Calculated properties

[r2SCAN] (11-20) trigonal Al3Cu2Rh surface (space group #164), 8.4 Å film: surface energy = 1.44 J m-2
[HISS+SOC] KZrTe2 (space group R3m), (11-20) surface, 8.1 Å film: IP = 3.53 eV
[r2SCAN+SOC] triclinic BiS2Sc (space group #1), neutral Vac_S center (site 4 of 4), 32-atom cell, from the pure elements (remark: doubtful: it includes the strain energy of another functional's geometry): formation energy E_f = 2.48 eV
[PBEsol] hexagonal CoCu3 (space group #187) (remark: without LO-TO splitting): highest-frequency Γ mode without LO–TO splitting = 274 1/cm
[Stillinger-Weber (force field)] tetragonal ordered Cd0.8Zn0.2Te (space group #82) (remark: without LO-TO splitting): highest-frequency Γ mode without LO–TO splitting = 251 1/cm
[BEEF-vdW] (010) orthorhombic RuSiY surface (space group #62), 8.6 Å film (remark: doubtful: it includes the strain energy of another functional's geometry): surface energy = 1.70 J m-2
[PET-OMat-S (machine-learned potential)] (001) orthorhombic CoGe2Zr3 surface (space group #62), 15.6 Å film: surface energy = 1.53 J m-2
[HSE06] (010) monoclinic CdMgTe5Zn3 surface (space group #8), 8.8 Å film: CBM depth below vacuum = 3.20 eV
[r2SCAN] (10-10) hexagonal NiP2Zr2 surface (space group #194), 13.0 Å film: average nearest-neighbor distance = 2.412 angstrom, extent of the slab's atomic coordinates along the surface normal = 11.62 angstrom, separation of the closest pair of atoms = 2.090 angstrom
[r2SCAN] monoclinic BaCaLa2Rh (space group #10), Sr_Ca center, 1 in 6: substitutional energy = 0.22 eV
[WC] rhombohedral Al2GaInP4 (space group #160), Si_P center (next to 3 Al and 1 Ga), 1 in 16 (remark: doubtful: the moment doesn't fit the electron count, so bands are partly filled on this k-mesh): net μ_spin per cell = 0.548 μB, maximum local spin moment = 0.068 μB
[r2SCAN+SOC] (110) monoclinic Cu4La3Ru2 surface (space group #12), 7.8 Å film: computed E_gap = 0.00 eV
[PBEsol] tetragonal CrF6FeTl2 (space group #139): maximum local spin moment = 3.276 μB
[PBEsol] LaNi2Zn5 (space group Immm): electronic DOS in a window of about ±0.2 eV centered on the Fermi energy = 0.533 states/eV per atom, Hill-averaged shear modulus GH = 28.40 GPa, E_VRH = 77.11 GPa, VRH Poisson's ratio = 0.358, vL (polycrystal) = 4.093 km s⁻¹, transverse wave speed cT in a polycrystalline solid = 1.926 km s⁻¹
[r2SCAN] orthorhombic F7RbTl2 (space group #65): formation energy from the elements = -2.27 eV atom⁻¹
[TASK] NbS (space group P-6m2): electronic DOS in a window of about ±0.4 eV centered on the Fermi energy = 0.522 states/eV per atom
[r2SCAN+rVV10] NbW4S8Se2 (space group Cm), sheet, 2 layers: cleavage energy = 0.41 J m-2
[r2SCAN] (100) tetragonal Ge3LaPt surface (space group #107), 4.5 Å film: electronic DOS in a window of about ±0.2 eV centered on the Fermi energy = 0.431 states/eV per atom
[r2SCAN] triclinic AlGa6InP8 (space group #1), neutral Al_Ga center (site 5 of 6), 32-atom cell, from the pure elements: formation energy E_f = -0.15 eV
[HSE06+D3] monoclinic ordered PtS1.5Se0.5 (space group #10), free-standing 2D crystal, 2 layers: IP = 6.00 eV
[PBEsol] Sc4Pt2NiZn (space group R-3m), Ta substituting for Sc (14-fold site), 1 in 16: electronic DOS in a window of about ±0.4 eV centered on the Fermi energy = 0.718 states/eV per atom
[HISS] triclinic CNTi2 (space group #2): electronic DOS in a window of about ±0.4 eV centered on the Fermi energy = 0.240 states/eV per atom
[HSE06] RbAuCdS2 (space group Pcca), (001) surface, 10.4 Å film: surface energy = 0.51 J m-2
[optPBE-vdW] (101) tetragonal IrTi2V2 surface (space group #139), 11.9 Å film: vacuum work function = 3.47 eV